Calculated properties

alpha-quartz SiO$_{2}$, zirconium–oxygen complex ($\mathrm{Zr_{Si}}$–$\mathrm{O_{i}}$), μ$_{tot}$(q = -1) = 1 μB, μ$_{tot}$(q = -2) = 0 μB, q = -2 in a metastable atomic configuration / HSE06 (remark: such values missed their lab check) / relaxation energy (charge -1, from the geometry of charge -2) 2.12 eV / relaxation energy (charge -2, from the geometry of charge -1) 2.39 eV
missing O atom with Cl added, near the boundary of amorphous Al$_{2}$O$_{3}$ on amorphous SiO$_{2}$, a-Al$_{2}$O$_{3}$ side of interface 1, d = 1.2 Å / r2SCAN (remark: one site in one model; the glass itself may hold the carrier; includes a wider rearrangement of the stack; the same calculation in HSE06 missed its lab check) / transition level above valence band of amorphous Al2O3 (+1/-1) 3.65 eV
bilayer of H-WSeTe (Se-W-Te from the bottom) on H-WSeTe (Te-W-Se from the bottom) sliding from AbA BcB to AbA CaC stacking, stacking sequence read from the bottom up, capital letters denote anions / LDA (remark: not checked against measurements) / energy of a shear domain wall (Frenkel-Kontorova model) 1.102 eV/nm / energy of a tensile domain wall (Frenkel-Kontorova model) 1.697 eV/nm / width of a tensile domain wall (Frenkel-Kontorova model) 5.49 nm
Ge(001) surface with a 2×1 surface unit cell and H termination, reaction SiHCl3(g) + H* → SiHCl2* + HCl(g) (exchange with a surface group; the two bonds swap partners) at a surface Ge atom, A = 2.56 nm² per surface cell / ωB97M-V//r2SCAN+rVV10 with a CCSD(T) cluster correction (remark: not checked against measurements) / activation barrier (from the adsorbed state) 2.03 eV / transition-state energy (relative to the separated reactants) 1.62 eV / reverse barrier (from the adsorbed products) 1.49 eV / overall barrier (largest rise from any state to a later one, desorption included) 2.03 eV
A-type La$_{2}$O$_{3}$, bismuth-on-lanthanum substitution ($\mathrm{Bi_{La}}$), M$_{tot}$ = 1 μ_B at q = +1, M$_{tot}$ = 0 μ_B at q = 0 / r2SCAN (remark: one charge is never the lowest (negative U); such energies were too low in their lab check) / vertical emission energy if radiative (electron capture at charge +1) 3.15 eV
bare (10$\bar{1}$0) surface of GaN, ordered monolayer of the amine C6H7N (R-NH2 → RNH2*, R = phenyl), grafting density 4.06 molecules/nm², 2 per simulation cell / rev-vdW-DF2 (remark: not checked against measurements; protons moved, so the layer isn't quite the equation's product) / reaction energy per molecule (from the uncoated surface and the gas, negative if favourable) -2.41 eV / reaction energy per area (from the uncoated surface and the gas, negative if favourable) -9.8 eV/nm²
bare monoclinic ZrO2(-111), ordered monolayer of the carboxylic acid C13H10O2 (R-COOH → RCOO* + H*, R = biphenyl-4-yl, H* on a surface anion) / BEEF-vdW on rev-vdW-DF2 geometries (remark: this kind of calculation missed its lab check) / packing density with the lowest energy per molecule (out of 2.25 and 4.51) 2.25 molecules/nm²
amorphous Ga-Zn oxide (Ga:Zn = 1:2), Zn atom (bonded to 4 O; 2.85 Å from the defect) at interstitial H (charge +1; as a hydroxyl; nearest metals Zn at 2.4 Å, Zn at 2.4 Å, Zn at 2.4 Å, Ga at 2.6 Å and Zn at 2.8 Å) / r2SCAN (remark: such values missed their lab check; a learned potential made the glass; includes a lasting rearrangement of the glass) / quadrupole coupling C_Q of ⁶⁷Zn 23.3 MHz / field-gradient asymmetry η 0.15
SiH3SiH2SiH2 adsorbed on Si-terminated IrSi(011) (axes b < a < c) precovered with 8.9 Cl per nm², 1.57 nm² cell / RPBE//rev-vdW-DF2 (remark: the same calculation in rev-vdW-DF2 missed its lab check on clean surfaces; an adsorbate has partly split; an adsorbed state may be short-lived) / change in adsorption energy from the clean surface (positive if weaker) 1.56 eV
sinoite (Si$_{2}$N$_{2}$O), aluminum–boron complex ($\mathrm{Al_{Si}}$–$\mathrm{B_{Si}}$), charge +1, spin 3/2, about C1 symmetry, nucleus: N with 1 B at 1.59 Å, 1 Si at 1.78 Å and 1 Al at 1.89 Å, with the most spin / PBEsol on HSE06 geometries / isotropic ¹⁴N hyperfine coupling a 5.92 MHz / axial ¹⁴N hyperfine coupling b (A∥ = a + 2b) 10.5 MHz / quadrupole coupling eQVzz/h of ¹⁴N 3.41 MHz / net spin on the atom (in its Voronoi cell) 0.681 electrons
bare NiAl(110), ordered monolayer of the thiol C6H5F9S (R-SH → RS* + ½ H2, R = 1H,1H,2H,2H-perfluorohexyl), 3.46 molecules per nm², 2 per cell / r2SCAN+rVV10 on rev-vdW-DF2 geometries (remark: not checked against measurements) / reaction energy per molecule (from the uncoated surface and the gas, negative if favourable) -1.79 eV / work function of the uncoated surface 4.88 eV
gas-phase proton-transfer reaction SiH$_{2}$ClNH$_{2}$ + NH$_{3}$ → SiH$_{2}$(NH$_{2}$)$_{2}$ + HCl / ωB97X-D3(BJ) / Si-N distance (new bond in the first product) 1.71 Å / Si-N Mayer bond order (new bond in the first product) 1.17 / Hirshfeld charge on the Si in the first product 0.39 e / H-Cl distance (new bond in the second product) 1.28 Å / H-Cl Mayer bond order (new bond in the second product) 0.99
one Sr atom on free-standing monolayer 1T-PtS2 with two S vacancies, one in each face and as close as they can be / RPBE on r2SCAN+rVV10 geometries (remark: the same calculation in r2SCAN+rVV10 missed its lab check; the empty opening is metastable) / binding energy (at its deepest site, against the free atom, positive if bound) 4.04 eV / energy relative to the free atom (at the transition state for passing through) -1.49 eV / energy relative to an adatom on the pristine sheet (at its deepest site) -2.13 eV / energy relative to an adatom on the pristine sheet (at the transition state for passing through) 0.43 eV
1L-HfSe$_{2}$ on polar 1L-Al$_{2}$Se$_{3}$ (α-In$_{2}$Se$_{3}$ type), 1×1 on 1×1 supercell, polar layer strained to match, polarization pointing away from HfSe$_{2}$, which sits on the sixfold-coordinated side / HSE06 on r2SCAN+rVV10 geometries (remark: not checked against measurements) / valence band offset (HfSe2's edge minus the polar layer's) 1.045 eV / valence band edge of HfSe2 relative to the vacuum below the polar layer -4.127 eV / conduction band edge of HfSe2 relative to the vacuum below the polar layer -2.883 eV
NH$_{3}$* → NH$_{2}$* + H* on Ir(111) with 2.5 Me-amd per nm², 1.61 nm² cell, Me-amd: N,N'-dimethylacetamidinate / rev-vdW-DF2 (remark: this method missed its lab check on clean surfaces' barriers) / activation barrier from the adsorbed reactant 1.07 eV / reverse activation barrier from the separately adsorbed products 0.91 eV
gaseous Ti(C5Me5)H3, name: trihydrido(pentamethylcyclopentadienyl)titanium / ωB97M-V//ωB97X-D3(BJ) / C 2p share of the orbital emptied by vertical ionization 72 % / Ti 3d share of the orbital emptied by vertical ionization 16 % / H 1s share of the orbital emptied by vertical ionization 10 % / root-mean-square radius of the orbital emptied by vertical ionization 1.9 Å
single Ni adatom on monolayer h-BN under 3% of biaxial tension / r2SCAN+rVV10 / distance to the nearest N atom (at its lowest site) 1.83 Å / height above the clean surface's outermost atom (at its lowest site) 1.75 Å / Bader charge (at its lowest site) 0.19 e / magnitude of its Hirshfeld spin moment (at its lowest site) 0.00 μB
V$_{2}$AlC (P6$_{3}$/mmc), zirconium-on-aluminum substitution ($\mathrm{Zr_{Al}}$) / r2SCAN (remark: not checked against measurements) / solution energy (against bulk Zr and bulk Al) 1.05 eV
a-HfO$_{2}$ with OH coverage of 6.7 nm⁻², surface O atom (bonded to Hf, and to Hf of the adsorbate; 0.3 Å below the adsorbate-free surface's top heavy atom) beside the adsorbed product of the step O-H* + O-Hf(NMe2)3* → (O)2Hf(NMe2)2* + HNMe2 (earlier: Hf(NMe2)4 binds at O-H and loses NMe2 as HNMe2), 0.84 nm⁻² coverage / r2SCAN on r2SCAN+rVV10 geometries (remark: one small patch, and a learned potential made the glass; the product may have lower forms) / Bader charge of O (ground state) -1.22 e / Bader charge of O (with the core hole, counting its charge) -0.72 e
amorphous Si4O5N2, reaction Si-O + H2 → Si-H + H-O of one molecule with one Si-O bond, at one 1.69 Å bond picked for a low transition state, with the attacked Si bonded to 3 N and 1 O, and the leaving O to 2 Si at an angle of 94° to the bond / transition-state theory on r2SCAN+rVV10 (remark: not checked against measurements; a learned potential made the glass; other bonds change too; may be several orders of magnitude too high; no tunnelling or back reaction) / log10 of the rate constant in s⁻¹ (once the molecule is beside the bond, 25 °C) -16.2 / log10 of the rate per bond in s⁻¹ (in equilibrium with the gas at 1 bar, 25 °C) -20.8
[TaO(C$_{5}$H$_{7}$O$_{2}$)$_{2}$(OH)] species in an aqueous medium, distorted octahedral, singlet, ligand bound by 4 carbonyl O; ligand, in any protonation state: acetylacetonate / ωB97M-V/SMD//B3LYP-D4 with no outer waters / intrinsic atomic orbital charge on Ta 1.89 e / mean intrinsic atomic orbital charge per acetylacetonate ligand -0.34 e / intrinsic atomic orbital charge on the oxo ligand -0.80 e / intrinsic atomic orbital charge on the hydroxide ligand -0.41 e / intrinsic atomic orbital charge on the most positive H 0.408 e
Si(100)-(2×1), with one F on each dimer atom, N atom (bonded to 2 C and Sn, and to Si of the surface) of intact adsorbed Sn(NMe2)4, coverage 0.85 per nm² / PBEsol ΔSCF on r2SCAN+rVV10 geometries (remark: not checked against measurements; at best metastable, as a reacted form is lower) / core-level N 1s binding-energy shift (relative to N bonded to 2 C and Sn in gaseous Sn(NMe2)4) 1.86 eV
gaseous Ni(CH3CH(CH3)O)(acac), acac: acetylacetonate / ωB97M-V//ωB97X-D3(BJ) (remark: the singlet is spin-contaminated, so the true gap may be twice this) / energy of the singlet relative to the triplet 37.0 kJ/mol
CHOH adsorbed on the Rh(211) surface with 1.7 preadsorbed Cp ligands per nm², in-plane cell area 1.78 nm² / r2SCAN+rVV10//rev-vdW-DF2 (remark: the same calculation in rev-vdW-DF2 missed its lab check on clean surfaces; the search may have missed a lower arrangement of the layer; the slab's lower magnetic state isn't used) / formation energy (against CH4(g), H2O(g) and H2(g)) 0.75 eV
amorphous InGaO_x (In/Ga = 3/1), In atom (with a share of the trapped electrons; neighbours O at 2.13, 2.17, 2.18 and 2.25 Å; nearest metal In at 3.07 Å; 1.74 Å from the defect) at an O vacancy (charge 0; the missing O was bonded to 4 In; nearest metals In at 1.7 Å, In at 2.2 Å, In at 2.4 Å, In at 2.8 Å and In at 3.3 Å) / HSE06 on r2SCAN geometries (remark: such values missed their lab check, which had only other elements; a learned potential made the glass; it may ionize in a larger cell; the sign means little, as η is near 1) / quadrupole coupling C_Q of ¹¹⁵In 204 MHz / field-gradient asymmetry η 0.87
Zr_Cu substitutional defect at the Σ5 (310)[001] symmetric tilt GB in CuAl$_{2}$ (θ), 0.91 nm² per solute atom / r2SCAN (remark: not checked against measurements; a lower, rearranged form isn't counted; may depend strongly on the coverage) / Rice-Wang change in the work of separation per solute atom (negative if embrittling) (solute at its most stable site on either fracture surface) -0.23 eV / change in the work of separation per area (solute at its most stable site on either fracture surface) -0.04 J/m² / free-surface segregation energy from a substitutional site in bulk CuAl2 (negative if bound) (solute at its most stable site on either fracture surface) -1.64 eV
nitrogen substituting for oxygen together with added fluorine near the amorphous SiO$_{2}$/amorphous InGaZnO$_{4}$ interface, a-InGaZnO$_{4}$ side of interface 1, d = 3.0 Å / HSE06 (remark: one site in one model; its depth differs with its charge) / net spin moment (charge state +4) 0.00 μB
aqueous-phase [Mn(H$_{2}$PO$_{4}$)(OH)(H$_{2}$O)$_{4}$]+, octahedral, quintet, ligand bound by 1 phosphoryl O, protonated at phosphoryl O ×2; ligand, in any protonation state: phosphate / B3LYP-D4/C-PCM with no outer waters / bond length from Mn to the ligand's phosphoryl O 1.923 Å / bond length from Mn to hydroxide 1.805 Å / shortest bond length from Mn to water 2.065 Å / longest bond length from Mn to water 2.256 Å
reaction Ru(Me-amd)2(CO)2* → Ru(Me-amd)2(CO)* + CO* on Al/Ru-terminated RuAl(110), Me-amd: N,N'-dimethylacetamidinate / harmonic transition-state theory on RPBE//rev-vdW-DF2 (remark: the barrier may be too low, as DFT didn't follow the whole path) / log10 of the forward rate constant in s⁻¹ (200 °C) 12.5 / log10 of the forward rate constant in s⁻¹ (300 °C) 12.7 / log10 of the forward rate constant in s⁻¹ (400 °C) 12.8 / log10 of the backward rate constant in s⁻¹ (300 °C, per site at unit coverages) 5.3 / log10 of the reaction probability per collision from the gas (300 °C) -7.3
interfacial diffusion of Hf along the Ti-terminated Ir(111)–TiN(111) coincidence boundary, lattices matched 16:13 by surface cells, in-plane rotation 13.9°, TiN lattice strained to fit by 0.8% and 0.8% / r2SCAN (remark: this method missed its lab check; an idealized interface; metastable, as the host can rebuild around the defect) / energy of the pair of substitutional Hf and a vacancy on Ir sites above the most stable state of Hf there 0.89 eV
zinc-blende GaAs (F-43m), As on Ga's site next to As on Ga's site, charge +2, atom: As with 4 As at 2.47 to 2.51 Å, part of the defect / HSE06 ΔSCF on r2SCAN geometries (remark: such values missed their lab check; one k-point can split like atoms by about 0.3 eV; less sure, as charge may have moved towards the hole) / core-level As 3d binding-energy shift (relative to the perfect crystal) 1.65 eV
C (Fd-3m), Mg on C's site, charge -2 / HSE06 (partly with r2SCAN force constants) + T-matrix (remark: not checked against measurements; from a small supercell, whose images affect the defect strongly) / lowest resonant phonon-scattering frequency (sharp or broad, from the scattering phase shifts) 9.6 THz